| compound | symmetry | functional | DOS near EF (about ±0.2 eV) [states/eV per atom] |
|---|---|---|---|
| Ca2IrO4 | I4/mmm, #139 | LAK | 0.513 |